Calculated properties

We ran r²SCAN, initial state alone on Ti19N20 (space group Cmmm, No. 65) (element: N) and found that its mean initial-state estimate of the N 1s binding energy is 397.09 eV and its range of the initial-state estimates of N 1s over the sites is 0.98 eV.